Computed values

orthorhombic CaMnB<sub>4</sub> in Cmmm, (010) facet; r²SCAN; E<sub>surf</sub>: 2.4 J/m²
ScMg3Al4B16 in P6/mmm, (10-11) surface; r²SCAN; E<sub>surf</sub>: 2.2 J/m²
tetragonal BaCu<sub>2</sub>Ga<sub>2</sub> in I4/mmm, (103) facet; r²SCAN; E<sub>surf</sub>: 0.6 J/m²
TlNbI3Br2Cl in P1, (021) surface; r2SCAN+rVV10; E<sub>surf</sub>: 0.2 J/m²